Computed values

When RhSi growth on the Si-terminated (011) surface of MnP-type RhSi (lattice parameters b < a < c) by thermal ALD with Rh(CH2CHCH2)3 first and Si2H6 second (doses: 10 Pa for 2 s then 100 Pa for 10 s, with 5 s purges) is calculated with a mean-field microkinetic model on rev-vdW-DF2 (worse than guessing on published processes) (remark: this model missed its lab check; growth from the precursor alone may be false; the precursor already loosens a ligand as it lands; the model has no sink for the precursor's carbon, so any that stays limits growth; self-limited growth, with solid C favoured), the net Rh growth per cycle (100 °C) is 0.56 atoms/nm², the net Si growth per cycle (100 °C) is 0.75 atoms/nm², the net Rh growth per cycle (200 °C) is 2.2 atoms/nm² and the net Si growth per cycle (200 °C) is 3.0 atoms/nm².
When thermal ALD of Rh on Rh(111) from Rh(EtCp)(cod), then CH3CH2I, then H2 (doses: 10 Pa for 2 s then 100 Pa for 10 s then 100 Pa for 10 s, with 5 s purges, cod: 1,5-cyclooctadiene) is calculated with a mean-field microkinetic model on optB88-vdW//rev-vdW-DF2 (worse than guessing on published processes) (remark: this model missed its lab check; the model has no sink for the precursor's carbon, so any that stays limits growth; self-limited growth), the net Rh growth per cycle (400 °C) is 1.2 atoms/nm².